{"formula": "atomic B on the mixed Al/Ir-terminated IrAl(110) surface", "xc": "rev-vdW-DF2", "remark": "this method missed its lab check", "formation energy relative to BH3(g) and H2(g) [eV]": -1.00}
{"formula": "HCO adsorbed on the Pt(111) surface", "xc": "rev-vdW-DF2", "remark": "this method missed its lab check", "E_f [CH4(g)/H2O(g)/H2(g) reference] [eV]": 1.38}
{"formula": "V_O defect in the vicinity of the polar-face 4H-SiC/nitrided SiO2 interface", "case": "1.5 Å into the amorphous SiO2 from interface 2, the C face, (000-1), of 4H-SiC against nitrided SiO2, at a site bonded to 2 Si, Fermi level at the VBM of 4H-SiC, against O2 molecules", "xc": "HISS", "remark": "one site in one model; not checked against measurements", "E_form(q = +2) [eV]": 4.33, "E_form(q = +1) [eV]": 5.38, "E_form(q = 0) [eV]": 6.09}
{"formula": "CH2C(C)C(C)CO adsorbed on Ru(0001)", "xc": "rev-vdW-DF2", "remark": "this method missed its lab check", "E_f [CH4(g)/H2O(g)/H2(g) reference] [eV]": 6.98}
{"formula": "Ni(CH3N(CH3)CH2C(CH3)O) adsorbed on Ni-terminated δ-Ni2Si(100) (axes b < a < c)", "xc": "r²SCAN+rVV10//rev-vdW-DF2", "remark": "the same calculation in rev-vdW-DF2 missed its lab check", "E_f [Ni(s)/CH4(g)/H2O(g)/NH3(g)/H2(g) references] [eV]": 3.83}
{"formula": "oxygen vacancy (V_O) close to the interface between amorphous Al2O3 and amorphous SiO2", "case": "d = 5.9 Å from interface 1 into a-SiO2, local coordination 2 × Si, E_F = E_V (a-Al2O3), μ ref. O2 molecule", "xc": "HISS", "remark": "one site in one model; not converged with the cell's size; not checked against measurements", "E_form(q = +2) [eV]": 0.57, "E_form(q = +1) [eV]": 3.57, "E_form(q = -1) [eV]": 13.11, "E_form(q = -2) [eV]": 20.21}
{"formula": "Al(CH3)3F* on Al/Rh-terminated RhAl(110)", "xc": "RPBE//rev-vdW-DF2", "remark": "the same calculation in rev-vdW-DF2 missed its lab check; some starts fell apart, so it may be short-lived", "formation energy taking Al(s), CH4(g), HF(g) and H2(g) as the reference states [eV]": 0.99}
{"formula": "substitutional N on the O site in amorphous Ga-Zn-O (Ga:Zn = 1:5)", "case": "O site initially coordinated by four Zn (1.90, 1.95, 1.99, 2.06 Å), Fermi level at the CBM, chemical potentials from ½N2 and ½O2", "xc": "DFT (r2SCAN)", "remark": "a learned potential made the glass; not checked against measurements, and a related check on crystals missed; one site in one model", "E_form, charge state -1 [eV]": 3.79}
{"formula": "peroxide O-O bond arising from self-trapping of holes (net charge +2) in the amorphous In2O3 network", "case": "localized within a few Å of a VBM O site, initial d(O–In) = 2.09, 2.15, 2.25 Å, E_F = E_CBM, vs. the pristine film", "xc": "HSE06 (relaxed in HSE06)", "remark": "a learned potential made the glass; not checked against measurements, and a related check on crystals missed; one site in one model", "E_form, charge state +2 [eV]": 2.08}
{"formula": "H(ads) on Mo(110) predosed with H to 9.1 atoms per nm²", "case": "supercell area of 1.75 nm²", "xc": "r²SCAN+rVV10//rev-vdW-DF2", "remark": "the same calculation in rev-vdW-DF2 missed its lab check on clean surfaces", "E_form (ref. H2(g)) [eV]": -0.87}
{"formula": "a Ge vacancy near the interface of pseudomorphic Si0.75Ge0.25 on Si(001)", "case": "2.1 Å into the Si0.75Ge0.25 from interface 1, at a site bonded to 4 Si, Fermi level at the VBM of Si0.75Ge0.25, against Ge", "xc": "HISS", "remark": "one site in one model; not checked against measurements", "E_form(q = -2) [eV]": 6.21}
{"formula": "Al(N(CH3)2)Cp adsorbed on Al-terminated θ-CuAl2(001)", "xc": "rev-vdW-DF2", "remark": "this method missed its lab check", "formation energy taking Al(s), CH4(g), NH3(g) and H2(g) as the reference states [eV]": 5.76}